Compound, Space group, System, Theory, Remark, "Eb(solute–vacancy), with Eb > 0 for attraction [eV]"
TaSi2 (tantalum disilicide), P6_222, "indium diffusion by exchange with a vacancy, Si-site substitutional–vacancy pair, vacancy also on the Si site", RPBE on r2SCAN geometries, not checked against measurements, 0.25
RhSi (rhodium silicide), Pnma, "rhenium diffusion by exchange with a vacancy, substitutional on the Rh site, paired with a Rh vacancy, b < a < c setting", optB86b-vdW on r2SCAN geometries, not checked against measurements, 0.26
Al3Sc, Pm-3m, "Y migration by the vacancy mechanism, starting from Y on Al's site and a vacancy of Al, whose lowest pair has Y moved to Sc's site", RPBE on r2SCAN geometries, not checked against measurements; the host rearranges differently round the pair and the lone vacancy, 0.71
NbSi2 (niobium disilicide), P6_222, "vanadium diffusion by exchange with a vacancy, Nb-site substitutional–vacancy pair, vacancy also on the Nb site", optB86b-vdW on r2SCAN geometries, not checked against measurements, 0.09
NiAl (nickel monoaluminide), Pm-3m, "tin diffusion by exchange with a vacancy, from substitutional Sn on the Ni sublattice plus an Ni vacancy, the most stable pair having Sn on an Al site", optB86b-vdW on r2SCAN geometries, not checked against measurements; the host rearranges differently round the pair and the lone vacancy, 0.60
TiSi (titanium monosilicide), Pnma, "manganese diffusion by exchange with a vacancy, on the Ti site, paired with a V_Ti, axes b < c < a", PBEsol on r2SCAN geometries, not checked against measurements, 0.24
WC, P-6m2, "Ga migration by the vacancy mechanism, on C's site, paired with a vacancy of C", optB86b-vdW on r2SCAN geometries, not checked against measurements, 0.39
ScAl, Pm-3m, "Mg migration by the vacancy mechanism, on Al's site, paired with a vacancy of Al", RPBE on r2SCAN geometries, not checked against measurements, 0.01
HfB2 (hafnium diboride), P6/mmm, "lanthanum diffusion by exchange with a vacancy, Hf-site substitutional–vacancy pair, vacancy also on the Hf site", RPBE on r2SCAN geometries, not checked against measurements; may not be converged with the cell's size, -0.07
CuAl2 (copper dialuminide), I4/mcm, "platinum diffusion by exchange with a vacancy, from substitutional Pt on the Al sublattice plus an Al vacancy, the most stable pair having Pt on an Cu site", RPBE on r2SCAN geometries, not checked against measurements; the host rearranges differently round the pair and the lone vacancy, 0.41
MoC, P-6m2, "Bi migration by the vacancy mechanism, on C's site, paired with a vacancy of C", optB86b-vdW on r2SCAN geometries, not checked against measurements, 0.41
Ta2C (tantalum hemicarbide), P-3m1, "titanium diffusion by exchange with a vacancy, Ta-site substitutional–vacancy pair, vacancy also on the Ta site", optB86b-vdW on r2SCAN geometries, not checked against measurements, 0.12
IrAl, Pm-3m, "scandium diffusion by exchange with a vacancy, Ir-site substitutional–vacancy pair, vacancy also on the Ir site", RPBE on r2SCAN geometries, not checked against measurements; may not be converged with the cell's size, 0.28
Ni2Al3, P-3m1, "titanium diffusion by exchange with a vacancy, Al-site substitutional–vacancy pair, vacancy also on the Al site", r²SCAN, not checked against measurements, 0.18
RuAl, Pm-3m, "Mo migration by the vacancy mechanism, starting from Mo on Ru's site and a vacancy of Ru, whose lowest pair has Mo moved to Al's site", PBEsol on r2SCAN geometries, not checked against measurements; the host rearranges differently round the pair and the lone vacancy, 0.42
VN (vanadium nitride), P-6m2, "bismuth diffusion by exchange with a vacancy, N-site substitutional–vacancy pair, vacancy also on the N site", optB86b-vdW on r2SCAN geometries, not checked against measurements; a structure wasn't relaxed in its final electronic state, 0.92